First-principles data

monoclinic HfO2 [P21/c], Sc on Hf's site next to Zr on Hf's site, charge +1, spin 1, about C1 symmetry, nucleus: Sc with 7 O at 2.11 to 2.21 Å, part of the defect, 2.16 Å from the atom with the most spin by DD-PBE0 on HSE06 geometries (remark: transition-metal guests' couplings missed their lab check) -> isotropic ⁴⁵Sc hyperfine coupling constant A$_{iso}$ -11.7 MHz, (A$_{∥}$ − a$_{iso}$)/2 for the ⁴⁵Sc nucleus 0.48 MHz